Calculated properties

Calculations on a carbon–silicon defect pair (C_N–Si_N) in beta-Si₃N₄ (charge -1, spin 1/2, on the N site with 3 Si at a mean 1.73 Å and the N site with 3 Si at a mean 1.73 Å, about C1 symmetry, nucleus: Si with 3 N at 1.73 to 1.74 Å and 1 Si at 2.19 Å, 3.55 Å from the atom with the most spin) with DD-PBE0 on HSE06 geometries (remark: this charge is never the stable one) yield a net spin on the atom (in its Voronoi cell) of 0.022 electrons.
With r²SCAN+rVV10, we obtain for a 2D Al₂Se₃ monolayer of the α-In₂Se₃ structure type (in a form with sixfold metals and the middle anion off-centre, on its own relaxed lattice) (remark: not checked against measurements) an energy relative to the polar form of 98.08 meV per 5-atom cell.
With transition-state theory on RPBE//r²SCAN+rVV10, we obtain for the etch step *Ga + *AsH + HF(g) + HF(g) → *Ga-F + *AsH-H + HF(g) (HF splitting its H-F bond over Ga and AsH, with a second HF as the proton's relay) on GaAs(100)-(2×2) with As–As dimers on top, one H per dimer (1.28 nm² cell) (remark: not checked against measurements) a log10 of the rate constant of crossing the barrier in s⁻¹ (from the adsorbed state, 25 °C) of -5.5 and a log10 of the rate constant of crossing the barrier in s⁻¹ (from the adsorbed state, 250 °C) of 2.1.
With DFT-r2SCAN, we obtain for Al on Y's site next to Al on Y's site in cubic Y2O3 [Ia-3] (charge 0, C1 symmetry, atom: the defect's Al with the longer distance to its nearest O, with 5 O as neighbours) (remark: the structure may be metastable in r2SCAN) a single-atom (Einstein) wavenumber (stiffest axis, with all other atoms held) of 435 cm-1, a single-atom (Einstein) wavenumber (middle axis, with all other atoms held) of 399 cm-1 and a single-atom (Einstein) wavenumber (softest axis, with all other atoms held) of 311 cm-1.
Calculations on ZrCl₄ adsorbed on clean tetragonal W₂N(001) (β-Mo₂N type) (coverage 0.68 per nm², intact) with vdW-DF2 (remark: the surface is metastable, as it has a lower form) yield a shortest bond from adsorbate Zr to surface W of 3.02 Å.
With DFT-r2SCAN, we obtain for wurtzite Al0.67Sc0.33N with Ca on 8.33% of the cation sites and Ti on 8.33% of the cation sites (stress-free, one quasi-random Al24Sc16Ti4Ca4N48 cell, single domain) (remark: not checked against measurements; functionals disagree widely) a piezoelectric constant e33 of 2.76 C/m².
With binary-encounter-Bethe (BEB) theory on G0W0 levels//ωB97X-D3(BJ), we obtain for gaseous RuF2(CO)2 (name: dicarbonyldifluororuthenium) (remark: not checked against measurements; a ground state's spin is unsure) an electron-impact ionization rate coefficient (Maxwellian electrons, kT = 2 eV) of 1.6e-16 m³/s, an electron-impact ionization rate coefficient (Maxwellian electrons, kT = 3 eV) of 1.5e-15 m³/s, an electron-impact ionization rate coefficient (Maxwellian electrons, kT = 5 eV) of 1.2e-14 m³/s and an electron-impact ionization rate coefficient (Maxwellian electrons, kT = 10 eV) of 7.2e-14 m³/s.
Calculations on Ir on Sn's site in rutile SnO2 [P42/mnm] (charge +1, spin 1, about D2h symmetry, nucleus: Sn with 6 O at 2.05 to 2.09 Å, 3.21 Å from the atom with the most spin, mean of 2 alike) with DFT-HSE06 yield a net spin on the atom (in its Voronoi cell) of -0.003 electrons, a net s spin on the atom (in its PAW sphere) of -0.003 electrons, a net p spin on the atom (in its PAW sphere) of -0.002 electrons and a net d spin on the atom (in its PAW sphere) of -0.001 electrons.
Calculations on a free-standing (111) slab of polar orthorhombic (Pca21) Hf₀.₅Zr₀.₅O₂ with 6 cation layers (polar axis c, Hf and Zr in alternate planes, with 1 × (OH⁻ added on the positive face and H⁺ added on the negative face), doped with 1 Ti for Hf per 45 Å² cell, dopants in the outermost cation layer at the polarization's negative face) with PBEsol on r²SCAN+rVV10 geometries (remark: not checked against measurements) yield a solution energy (taking up rutile TiO2 and giving off monoclinic HfO2) of 0.078 eV per Ti.
Calculations on an O atom (bonded to 2 Ga and 2 Zn; to 2 Ga and 1 Zn without the defect; 2.59 Å from the defect) at interstitial H (charge -1; as H on metal; nearest metals Ga at 1.6 Å, Zn at 2.2 Å, Ga at 2.5 Å, Zn at 2.9 Å and Zn at 3.0 Å) in amorphous Ga-Zn-O with Ga:Zn = 1:1 with LAK on r²SCAN geometries (remark: such values missed their lab check; a learned potential made the glass; usually not the lowest form at this charge) yield a quadrupole coupling C_Q of ¹⁷O of 3.20 MHz.
With DFT-r2SCAN, we obtain for an O atom (bonded to 2 Ga and 1 Zn; 3.41 Å from the defect) at an O vacancy (charge +2; the missing O was bonded to 2 Ga and 1 Zn; nearest metals Zn at 1.9 Å, Ga at 1.9 Å, Ga at 3.0 Å, Zn at 3.3 Å and Ga at 3.5 Å) in amorphous Ga-Zn-O with Ga:Zn = 2:1 (remark: such values missed their lab check; a learned potential made the glass) a quadrupole coupling C_Q of ¹⁷O of 5.65 MHz and a field-gradient asymmetry η of 0.79.
Calculations on an O atom (bonded to C; accepting 2 H bonds from O) of intact adsorbed hexafluoroacetylacetone (enol) on (-111)-oriented monoclinic HfO₂ with a hydroxylated surface holding 2.3 terminal OH, 2.3 bridged OH and 2.3 H₂O per square nanometre (coverage 0.76 per nm²) with HSE06 ΔSCF on r²SCAN+rVV10 geometries (remark: its lab check passed, but had no case like this; at best metastable, as a reacted form is lower; a bond of the surface opens) yield a core-level O 1s binding energy (from the vacuum level of the adsorbate-free surface, calibrated to one measured line) of 536.31 eV and a core-level O 1s binding-energy shift (relative to the substrate's own line) of 1.59 eV.
With r²SCAN+rVV10, we obtain for an α-In2Se3-type monolayer of In2Te3 (lowest form kept from a search in a 2×1 cell, on the polar form's lattice, space group P21) (remark: not checked against measurements; only roughly relaxed, and may have returned to the polar or another known form) an energy relative to the polar form of 28.00 meV per 5-atom cell, a magnitude of the electrostatic potential step across it of 0.00 V and a thickness between its outer atomic planes of 7.25 Å.
With PBEsol on r²SCAN geometries, we obtain for Be dissolved in NiSi₂ [Fm-3m, cubic] (rich limits set by the pure elements or spontaneous vacancies, ignoring other compounds) (remark: not checked against measurements) an equilibrium activation energy of diffusion as an interstitial, from its most stable site (Ni-rich) of 4.37 eV and an equilibrium activation energy of diffusion as an interstitial, from its most stable site (Si-rich) of 3.70 eV.
With DFT-r2SCAN, we obtain for interstitial H in non-crystalline In-Nb oxide of metal ratio In:Nb = 5:1 (Fermi level at the conduction band minimum, against ½H2) (remark: a learned potential made the glass; not checked against measurements; single trapped electrons weren't searched, and may be lower in hybrids) a standard deviation over sites of the formation energy (charge +1) of 0.20 eV and a standard deviation over sites of the formation energy (charge -1, counting only the hydride at -1) of 0.25 eV.
With r²SCAN ΔSCF, we obtain for an In atom (neighbours O at 2.06, 2.11, 2.14, 2.15 and 2.19 Å; nearest metal Zn at 3.12 Å) in amorphous In-Ga-Zn oxide (In:Ga:Zn = 5:1:6) (defect-free, quenched sample 5) (remark: not checked against measurements; a learned potential made the glass) a core-level In 3d binding-energy shift (relative to its element's mean in the defect-free film) of -0.14 eV.
With DFT-r2SCAN, we obtain for a Ga atom (bonded to 4 O; 3.42 Å from the defect) at interstitial H (charge +1; as a hydroxyl; nearest metals Ga at 2.5 Å, Ga at 2.6 Å, In at 2.8 Å, Ga at 2.8 Å and In at 2.9 Å) in amorphous In-Ga-O with In:Ga = 1:5 (remark: such values missed their lab check; a learned potential made the glass) a quadrupole coupling C_Q of ⁷¹Ga of -11.8 MHz and a field-gradient asymmetry η of 0.68.
With DD-r²SCAN, we obtain for vanadium (V, which isn't a vacancy) on Ge's site in diamond-cubic Ge [Fd-3m] (in its lowest form at each charge) a relaxation volume (charge -1, Fermi level at the valence band top) of 5.0 Å³, a relaxation volume (charge -1, Fermi level at the conduction band bottom) of -2.7 Å³, a slope of the formation energy with tensile biaxial strain in the (001) plane (charge -1, Fermi level at the valence band top) of -30 meV/% and a slope of the formation energy with tensile strain under uniaxial stress along [110] (charge -1, Fermi level at the valence band top) of -15 meV/%.
Calculations on O at a vacancy trap on the Ta sublattice of TaTiN₂ [I4₁/amd, tetragonal] (O next to 1 Ti and 2 Ta and 3 N, one Ti atom moved from its own site to a site of Ta, including the vacancy's formation, O taken from O2 gas, removed Ta referred to the pure element) with DFT-r2SCAN (remark: not checked against measurements; the real crystal is probably full of vacancies, unlike this ideal one) yield a solution energy (without zero-point energy) of -0.86 eV and a solution energy (with zero-point energy) of -0.80 eV.
With rev-vdW-DF2, we obtain for the band of the bend of OH bonded to Hf and Si (one mode per cell) at the reacting site after the step O-HfCl(OH)2* + H2O → O-Hf(OH)3* + HCl (earlier: HfCl4 binds at O-H and loses Cl as HCl, then H2O replaces the grafted group's Cl with OH, releasing HCl (twice)) on α-cristobalite SiO₂(101) with a single-silanol density of 4.9 nm⁻² (1.6 nm² cell) (remark: not checked against measurements; the product may have lower forms) an infrared intensity (per cell, field normal to the surface) of 3.4 km/mol.
Calculations on a freestanding (111)-oriented nonpolar Pbcn Hf₀.₅Zr₀.₅O₂ thin film with a thickness of 5 cation layers (indexed on a 4.9 × 5.7 × 5.2 Å cell, Hf and Zr in alternate planes, with 2 × (O replaced by NH) on each face per 48 Å² cell) with one-shot HSE06 on r²SCAN+rVV10 orbitals and geometries (remark: not checked against measurements; it may have no barrier to the lower form; only metastable) yield a surface energy (mean of both faces, relative to the crystal and free NH3 and H2O at 0 K) of 2.1 J/m2 and an energy relative to the bulk monoclinic (P21/c) phase and free NH3 and H2O at 0 K of 706.4 meV per cation.
With ωB97M-V/SMD//B3LYP-D4, we obtain for the cleavage of the Zr-O bond in ZrF₃-OSi(OH)₃ (a model cluster for Zr silicate) by aqueous HCl (3 further explicit waters, etchant at 1 mol/L, its parts already together, a path on which the metal first binds the new group) (remark: this method missed its lab check; in ωB97M-V/SMD it lies below a neighboring minimum, so is no barrier from that side; includes the metal's uptake of water; the metal may hold too few waters; forms with a further bridge, which can be much lower, were left out) a Gibbs energy of the second transition state relative to the separated reactants (H transfer, 25 °C) of -66.0 kJ/mol.
With DFT-r2SCAN, we obtain for an O atom (bonded to 1 In, 1 Ga and 2 Zn; 3.04 Å from the defect) at an O vacancy (charge 0; the missing O was bonded to 2 Ga and 1 Zn; nearest metals Ga at 1.5 Å, Ga at 1.5 Å, Zn at 2.0 Å, Ga at 2.9 Å and Zn at 3.5 Å) in amorphous phase of In-Ga-Zn-O with 1:3:2 cation stoichiometry (remark: such values missed their lab check; a learned potential made the glass) a quadrupole coupling C_Q of ¹⁷O of -2.69 MHz and a field-gradient asymmetry η of 0.78.
With HISS, we obtain for S_O near the a-HfO₂/monolayer MoS₂ interface (1.4 Å into the amorphous HfO2 from interface 2, at a site bonded to 4 Hf, Fermi level at the VBM of monolayer MoS2, against orthorhombic S8 and O2 molecules) (remark: one site in one model; includes a wider rearrangement of the stack; not checked against measurements) a formation energy (charge +1) of 3.11 eV and a formation energy (charge 0) of 4.26 eV.
With r²SCAN+rVV10, we obtain for NH2 adsorbed on bare Cu(110) (coverage 0.93 per nm², intact) a net Bader charge on the adsorbate of -0.45 e, a work function change on adsorption of -0.25 eV and a magnitude of the adsorbate's Hirshfeld spin moment of 0.00 μB.
With LC-ωPBE-D3(BJ)/SMD//B3LYP-D4, we obtain for the aqueous cleavage of the Sn-O bond of Sn(CH3)2(OH)-OSn(OH)2CH3 (a cluster model of a tin-oxo resist) by HF2⁻ (3 further explicit waters, etchant at 1 mol/L, a path on which the metal first binds the new group) (remark: this method missed its lab check; the metal has fewer neighbors than in many solids, so may react far more easily than its film; the metal may hold too few waters; ωB97M-V's barriers on metals are below measured ones; forms with a further bridge, which can be much lower, were left out) a Gibbs energy barrier at 25 °C (largest rise from the reactants or any minimum reached first) of 41.4 kJ/mol and a log10 of the Eyring rate per bond in s⁻¹ (25 °C, 1 mol/L of etchant) of 5.5.
Calculations on the aqueous reduction [WO₂F₂(OH)₂]²⁻ + H⁺ + e⁻ → [WOF₂(OH)₃]²⁻ with ωB97M-V/SMD//B3LYP-D4 with 12 explicit outer waters (remark: the method's mean absolute error on like measurements is 0.19 V; a structure keeps a stray imaginary mode) yield a standard reduction potential vs SHE of -0.34 V.
Calculations on the dissociation of adsorbed HCHO into adsorbed CH₂ and O on the Co/Si-terminated CoSi₂(110) surface with harmonic transition-state theory on RPBE//rev-vdW-DF2 yield a log10 of the forward rate constant in s⁻¹ (200 °C) of 5.6, a log10 of the forward rate constant in s⁻¹ (300 °C) of 6.9, a log10 of the forward rate constant in s⁻¹ (400 °C) of 7.8, a log10 of the backward rate constant in s⁻¹ (300 °C, per site at unit coverages) of -4.3 and a log10 of the reaction probability per collision from the gas (300 °C) of -0.1.
Calculations on Rh_Ir in IrSi(011) (Si-terminated, site depth 0.6 Å) (axes b < a < c) with BEEF-vdW on rescaled rev-vdW-DF2 geometries (remark: the same calculation in rev-vdW-DF2 missed its lab check on pure metals) yield a substitution energy (Rh taken from solid Rh, Ir returned to solid Ir) of -0.32 eV and a segregation energy (from the like site 3.5 Å deep, negative if this site is favored) of 0.00 eV.
With TASK on r²SCAN geometries, we obtain for F-substituted α-Ga₂O₃ (R-3c) ([F] = 2.6×10²¹ cm⁻³, 4.17% of O sites) (periodic array of neutral dopants, at the undoped r2SCAN lattice, no spin-orbit coupling) (remark: the same calculation in HSE06 missed its lab check) an optical effective mass along c (undoped host with as many electrons in rigid bands) of 0.567 m_e and an optical effective mass perpendicular to c (undoped host with as many electrons in rigid bands) of 0.526 m_e.
Calculations on Si substituting for Sc at the (111) coherent twin boundary in ScAl₃ [Pm-3m, cubic] (a mirror twin) with RPBE on rescaled r²SCAN geometries (VASP) (remark: not checked against measurements; the reference site may not be converged) yield a segregation energy (on the site nearest the fault plane, negative if bound) of -0.127 eV.
Calculations on one impact of a neutral 25 eV Ar atom on (100) face of TiN with no adsorbed species (incident along the normal, on a line that passes 0.63 Å from N at the top and 1.49 Å from Ti 0.2 Å below the top, slab at 0 K, at the moment of the greatest force on the projectile) with RPBE on r²SCAN geometries (remark: not checked against measurements; one trajectory, not a mean) yield a potential energy (relative to the slab at rest and the projectile far away) of 15.47 eV.